First-principles data

At the r²SCAN+SOC level, nitrogen-site sulfur (site 5 of 5) in trigonal V2W4CN5 (P3m1) (5% S doping) (remark: doubtful: the cells may differ in a second way, such as a distortion that only some of them made, so their differences needn't come from the stated change) shows a density of states N(E) averaged over approximately EF ± 0.4 eV of 0.263 states/eV per atom.

According to HSE06, ScZrCoZn (F-43m) has a density of states N(E) averaged over approximately EF ± 0.4 eV of 0.445 states/eV per atom, an arithmetic mean of the Voigt and Reuss shear moduli of 56.62 GPa, a VRH Young's modulus of 147.0 GPa, a single-crystal elastic constant C11 of 194.8 GPa, a single-crystal elastic constant C12 of 84.96 GPa and a single-crystal elastic constant C44 of 57.76 GPa.

According to HSE06, molybdenum-site tungsten in cubic TaNbMoCr (F-43m) (1 in every 8 substituted) has a density of states N(E) averaged over approximately EF ± 0.4 eV of 0.762 states/eV per atom.

According to PBEsol, a neutral Co vacancy in MgVRuCo (F-43m) (32-atom cell) (remark: doubtful: the average over energy may be far from the value at the Fermi level itself, and can even change the other way) has a density of states N(E) averaged over approximately EF ± 0.4 eV of 0.574 states/eV per atom.